bare anatase TiO2(101), ordered monolayer of the phosphonic acid C7H9O3P (R-PO(OH)2 → RPO3H* + H*, R = benzyl, H* on a surface anion), 3.45 molecules per nm², 2 per cell | rev-vdW-DF2 | mean number of bonds to the surface 1.5 per molecule | mean bond length from the molecule's O to the surface's Ti 2.02 Å
Cu on Si's site near the interface of pseudomorphic Si0.75Ge0.25 on Si(001), d = 2.0 Å from interface 1 into Si$_{0.75}$Ge$_{0.25}$, NN: 4 Si | HISS (remark: one site in one model; one charge is only metastable) | transition level above valence band of Si0.75Ge0.25 (+1/0) -0.01 eV | transition level above valence band of Si0.75Ge0.25 (-2/-3) 1.32 eV
the reaction MoCl5* → MoCl4* + Cl* on Mo(321) precovered with 10.8 NH per nm², 1.11 nm² cell | harmonic transition-state theory on r2SCAN+rVV10//rev-vdW-DF2 (remark: the same calculation in rev-vdW-DF2 missed its lab check on clean surfaces' barriers; the layer rearranges into a higher form than its reference, and a lower one may exist; the saddle has no imaginary mode on a rigid slab; may be too fast, as any rise to the separated fragments isn't counted) | log10 of the forward rate constant in s⁻¹ (200 °C) 10.7 | log10 of the forward rate constant in s⁻¹ (300 °C) 11.0 | log10 of the forward rate constant in s⁻¹ (400 °C) 11.3
GaN, Fe-Cd pair ($\mathrm{Fe_{Ga}}$–$\mathrm{Cd_{Ga}}$), charge 0, spin 2, about C1 symmetry, nucleus: Fe with 4 N at 1.85 to 1.96 Å, part of the defect and with the most spin | r2SCAN on HSE06 geometries (remark: transition-metal guests' couplings missed their lab check; the orbital term is left out, and may be large) | isotropic ⁵⁷Fe hyperfine coupling a -10.4 MHz | axial ⁵⁷Fe hyperfine coupling b (A∥ = a + 2b) 2.32 MHz